At the PBEsol+DMFT at 600 K, paramagnetic level, Mn2N3 in Cmc2_1, no. 36 (double counting: following, bands: pbesol, kelvin: 600) shows a charge gap of the paramagnetic DMFT solution of 0.0 eV, a mass enhancement m*/m from DFT+DMFT of 2.60, a coefficient of the T-linear electronic heat capacity per formula unit in DMFT of 46.3 mJ/(mol K²), a largest PM-state long-lived site magnetic moment along one axis calculated with DMFT of 1.10 Bohr magnetons and a largest unscreened (instantaneous) local moment along one axis within DMFT of 2.21 Bohr magnetons.
According to DFT (r2SCAN), Pd2Se(301) surface in Pnma, no. 62 has a vacuum work function of 5.09 eV.